Crystal	Symmetry	System	Functional	Remark	Result
trigonal Nb₈CN₇	P3̄m1, No. 164	-	SevenNet-0 (machine-learned potential)	-	GH 97.43 GPa; Hill-averaged Young's modulus 264.3 GPa; highest phonon frequency at q = 0 for the cell used in the calculation 659.8 cm-1; mixing enthalpy with respect to P63/mmc NbN and P63/mmc NbC -14.87 meV atom⁻¹; Hill-averaged Poisson ratio 0.356; polycrystalline P-wave velocity 7.366 km s⁻¹
rhombohedral MoRe₃S₄Te₄	R3m, No. 160	neutral rhenium self-interstitial, 48-atom supercell, elemental reference states	SCAN	doubtful: it includes the strain energy of another functional's geometry	formation enthalpy 3.22 eV
orthorhombic TiSnS₄(110)	Imma, No. 74	10.0-Å-thick slab	DFT-r2SCAN	-	valence band maximum below the vacuum level 6.46 eV
Sr3CaAl6O13	R3m	-	DFT-PBE	doubtful: it includes the strain energy of another functional's geometry	mixing enthalpy with respect to I4̄3m Ca₄Al₆O₁₃ and I4̄3m Sr₄Al₆O₁₃ 3.360 meV atom⁻¹